Calculated properties

[transition-state theory on HSE06-D3(BJ)//r2SCAN+rVV10 with a ωB97M-V cluster correction] fluorine-terminated silicon (110) with one Si-F bond per top-layer atom, etch step (*Si)(*SiF)SiF2 + F2(g) → (*Si)SiF3 + *SiF2 (F2 breaking the Si-Si chain bond; once the site has reacted with 1 F2), 1.25 nm² cell (remark: r2SCAN+rVV10 missed its lab check on barriers; a lower path may exist; for an etchant aimed at that atom, though a free one may go elsewhere): log₁₀[r(1 Torr, 25 °C)/s⁻¹] for reaction from the gas phase (r per free site) = 0.8, log₁₀[r(1 Torr, 250 °C)/s⁻¹] for reaction from the gas phase (r per free site) = 1.9, log₁₀[r(1 Torr, 600 °C)/s⁻¹] for reaction from the gas phase (r per free site) = 2.7, base-10 logarithm of the first-order rate constant in s⁻¹ for reaction of the adsorbed reactant at 25 °C = 8.6
[transition-state theory on r2SCAN+rVV10] unmodified α-Al2O3(0001) surface, etch step NF3(g) → F (on 1 Al) + NF2 (on 1 O), with the surface's O-Al and O-Al formed (NF3 breaking its N-F bond), 1.37 nm² cell (remark: not checked against measurements; a lower path may exist): log10 of the rate of passing over the activation barrier in s⁻¹ per available site, gas reactant at 1 Torr, 250 °C = 4.1, log10 of the rate of passing over the activation barrier in s⁻¹ per available site, gas reactant at 1 Torr, 600 °C = 3.5, log10 of the first-order rate constant in s⁻¹ for reaction of the adsorbed reactant at 25 °C = 7.6, log10 of the first-order rate constant in s⁻¹ for reaction of the adsorbed reactant at 250 °C = 10.0, log10 of the first-order rate constant in s⁻¹ for reaction of the adsorbed reactant at 600 °C = 11.4
[transition-state theory on r2SCAN+rVV10] 4H-SiC(000-1):H (1 H per top C), etch step (*Si)3CH + CH3(g) → (*Si)3C• + CH4(g) (CH3• taking H), 0.98 nm² cell (remark: this method missed its lab check on barriers; on the hexagonally stacked one of this polytype's two terraces; semilocal DFT tends to lower or remove radicals' barriers): log₁₀[r(1 Torr, 25 °C)/s⁻¹] for reaction from the gas phase (r per free site) = 1.1, log₁₀[r(1 Torr, 250 °C)/s⁻¹] for reaction from the gas phase (r per free site) = 2.3, log₁₀[r(1 Torr, 600 °C)/s⁻¹] for reaction from the gas phase (r per free site) = 3.1, base-10 logarithm of the first-order rate constant in s⁻¹ for reaction of the adsorbed reactant at 25 °C = 6.9
[transition-state theory on HSE06-D3(BJ)//r2SCAN+rVV10] β-Si3N4(0001) with 6.0 NH2 and 6.0 NH per nm², reaction N-AlMeCl* + N2H4 → N-AlCl(NHNH2)* + CH4 (co-reactant's ligand exchange; following N-H* + AlMe2Cl → N-AlMeCl* + CH4; the grafted Al is bonded to one N and two NH2 of the surface), 1.50 nm² cell (remark: r2SCAN+rVV10 missed its lab check on barriers): log10 of the pseudo-first-order rate constant (s⁻¹) for reaction of a free site with the gas at 1 Torr and 100 °C = -10.5, log10 of the pseudo-first-order rate constant (s⁻¹) for reaction of a free site with the gas at 1 Torr and 200 °C = -8.0, log10 of the pseudo-first-order rate constant (s⁻¹) for reaction of a free site with the gas at 1 Torr and 300 °C = -6.4, log10 of the pseudo-first-order rate constant (s⁻¹) for reaction of a free site with the gas at 1 Torr and 400 °C = -5.2, log10 of the first-order rate constant in s⁻¹ for barrier crossing from the adsorbed state at 100 °C = -6.6, log10 of the first-order rate constant in s⁻¹ for barrier crossing from the adsorbed state at 200 °C = -2.8
[transition-state theory on HSE06-D3(BJ)//r2SCAN+rVV10] otherwise clean GaN(10-10) with one Sc atom in the nearest like top site that isn't bonded to the site, reaction NH3(g) + CH3* → NH2* + CH4(g) (exchange with a surface group; the molecule's H atom bonds to the surface group's C atom, and the rest of the molecule stays on the surface) at a surface Ga atom, a neighbouring N bears H, 1.32 nm² cell (remark: not checked against measurements; the barrier may be largely the molecule's release from another site): log10 of the gas-surface reaction rate in s⁻¹ per free site at a reactant gas pressure of 1 Torr and 700 °C = 0.7, log10 of the gas-surface reaction rate in s⁻¹ per free site at a reactant gas pressure of 1 Torr and 900 °C = 0.8, log10 of the gas-surface reaction rate in s⁻¹ per free site at a reactant gas pressure of 1 Torr and 1100 °C = 1.0, log₁₀ of the first-order rate constant for reaction from the adsorbed state, in s⁻¹, at 700 °C = 4.2, log₁₀ of the first-order rate constant for reaction from the adsorbed state, in s⁻¹, at 900 °C = 5.6, log₁₀ of the first-order rate constant for reaction from the adsorbed state, in s⁻¹, at 1100 °C = 6.6
[transition-state theory on rev-vdW-DF2//r2SCAN+rVV10] hydrogen-terminated germanium (110) with one Ge-H bond per top-layer atom, etch step Br2(g) → Br (on a further Ge) + Br (on the site's own Ge), with the surface's Ge-Ge and Ge-Ge parted, and Ge-H formed (the first reaction of Br2 near the Ge-Ge chain bond of (*Ge)(*GeH)2GeH), 1.36 nm² cell (remark: r2SCAN+rVV10 missed its lab check on barriers; another bond may react more easily): log₁₀[r(1 Torr, 25 °C)/s⁻¹] for reaction from the gas phase (r per free site) = -2.0, log₁₀[r(1 Torr, 250 °C)/s⁻¹] for reaction from the gas phase (r per free site) = 0.2, log₁₀[r(1 Torr, 600 °C)/s⁻¹] for reaction from the gas phase (r per free site) = 1.5, base-10 logarithm of the first-order rate constant in s⁻¹ for reaction of the adsorbed reactant at 25 °C = 1.8, base-10 logarithm of the first-order rate constant in s⁻¹ for reaction of the adsorbed reactant at 250 °C = 6.8, base-10 logarithm of the first-order rate constant in s⁻¹ for reaction of the adsorbed reactant at 600 °C = 9.4
[transition-state theory on rev-vdW-DF2//r2SCAN+rVV10] bare (110) face of GaP, reaction H2S(g) → SH* + H* (dissociative adsorption; SH goes to the Ga atom and H to the P atom) at two bonded surface atoms (bare Ga and bare P), 1.25 nm² cell (remark: r2SCAN+rVV10 missed its lab check on barriers): log10 of the pseudo-first-order rate constant (s⁻¹) for reaction of a free site with the gas at 1 Torr and 400 °C = 2.5, log10 of the pseudo-first-order rate constant (s⁻¹) for reaction of a free site with the gas at 1 Torr and 550 °C = 2.5, log10 of the pseudo-first-order rate constant (s⁻¹) for reaction of a free site with the gas at 1 Torr and 700 °C = 2.5, log10 of the first-order rate constant in s⁻¹ for barrier crossing from the adsorbed state at 400 °C = 7.1, log10 of the first-order rate constant in s⁻¹ for barrier crossing from the adsorbed state at 550 °C = 8.2, log10 of the first-order rate constant in s⁻¹ for barrier crossing from the adsorbed state at 700 °C = 8.9
[transition-state theory on ωB97M-V//r2SCAN+rVV10] hydroxylated β-Ga2O3(010), with 5.8 terminal OH and 5.8 bridging OH per nm², reaction OH* + MeOH → OMe* + H2O (surface group's replacement), 1.37 nm² cell (remark: not checked against measurements; the barrier may be largely the molecule's release from another site; the products lie above the transition state): log10 of the gas-surface reaction rate in s⁻¹ per free site at a reactant gas pressure of 1 Torr and 200 °C = 3.4, log10 of the gas-surface reaction rate in s⁻¹ per free site at a reactant gas pressure of 1 Torr and 300 °C = 3.0, log10 of the gas-surface reaction rate in s⁻¹ per free site at a reactant gas pressure of 1 Torr and 400 °C = 2.7, log₁₀ of the first-order rate constant for reaction from the adsorbed state, in s⁻¹, at 100 °C = 3.1, log₁₀ of the first-order rate constant for reaction from the adsorbed state, in s⁻¹, at 200 °C = 5.1, log₁₀ of the first-order rate constant for reaction from the adsorbed state, in s⁻¹, at 300 °C = 6.4
[transition-state theory on RPBE//r2SCAN+rVV10] diamond (110) (H-terminated apart from the reacting site), reaction H(g) + F* → HF(g) (abstraction by a radical) at a surface C atom, a neighbouring C bears H, 1.07 nm² cell (remark: r2SCAN+rVV10 missed its lab check on barriers): log10 of the gas-surface reaction rate in s⁻¹ per free site at a reactant gas pressure of 1 Torr and 700 °C = 2.7, log10 of the gas-surface reaction rate in s⁻¹ per free site at a reactant gas pressure of 1 Torr and 900 °C = 3.2, log10 of the gas-surface reaction rate in s⁻¹ per free site at a reactant gas pressure of 1 Torr and 1100 °C = 3.6
[transition-state theory on RPBE//r2SCAN+rVV10] (2×2) reconstruction of clean GaAs(111)B, reaction Sb(CH3)3(g) → Sb(CH3)2* + CH3* (dissociative adsorption) at two atoms of one trimer (bare As and bare As), 1.66 nm² cell (remark: r2SCAN+rVV10 missed its lab check on barriers; a lower path may exist): log10 of the gas-surface reaction rate in s⁻¹ per free site at a reactant gas pressure of 1 Torr and 400 °C = -18.0, log10 of the gas-surface reaction rate in s⁻¹ per free site at a reactant gas pressure of 1 Torr and 550 °C = -14.2, log10 of the gas-surface reaction rate in s⁻¹ per free site at a reactant gas pressure of 1 Torr and 700 °C = -11.6
[transition-state theory on HSE06-D3(BJ)//r2SCAN+rVV10 with a CCSD(T) cluster correction] amorphous SiO2 with 4.1 OH per nm², reaction O-H* + SiMe4 → O-SiMe3* + CH4 (first ligand exchange), 1.45 nm² cell (remark: r2SCAN+rVV10 missed its lab check on barriers; one patch of a glass that a learned potential made; the reference surface relaxed to a lower form): log10 of the pseudo-first-order rate constant (s⁻¹) for reaction of a free site with the gas at 1 Torr and 100 °C = -13.7, log10 of the pseudo-first-order rate constant (s⁻¹) for reaction of a free site with the gas at 1 Torr and 200 °C = -10.4, log10 of the pseudo-first-order rate constant (s⁻¹) for reaction of a free site with the gas at 1 Torr and 300 °C = -8.2, log10 of the pseudo-first-order rate constant (s⁻¹) for reaction of a free site with the gas at 1 Torr and 400 °C = -6.7, log10 of the first-order rate constant in s⁻¹ for barrier crossing from the adsorbed state at 100 °C = -10.4, log10 of the first-order rate constant in s⁻¹ for barrier crossing from the adsorbed state at 200 °C = -5.4
[transition-state theory on HSE06-D3(BJ)//r2SCAN+rVV10] clean AlAs(001) c(4×4)β, reaction Si2H6(g) → SiH3* + SiH3* (dissociative adsorption) at the two atoms of one dimer (bare As and bare As), the dimer is the middle one of its block, 1.28 nm² cell (remark: r2SCAN+rVV10 missed its lab check on barriers): log10 of the pseudo-first-order rate constant (s⁻¹) for reaction of a free site with the gas at 1 Torr and 400 °C = -7.4, log10 of the pseudo-first-order rate constant (s⁻¹) for reaction of a free site with the gas at 1 Torr and 550 °C = -5.6, log10 of the pseudo-first-order rate constant (s⁻¹) for reaction of a free site with the gas at 1 Torr and 700 °C = -4.3, log10 of the first-order rate constant in s⁻¹ for barrier crossing from the adsorbed state at 400 °C = -1.3, log10 of the first-order rate constant in s⁻¹ for barrier crossing from the adsorbed state at 550 °C = 1.1, log10 of the first-order rate constant in s⁻¹ for barrier crossing from the adsorbed state at 700 °C = 2.8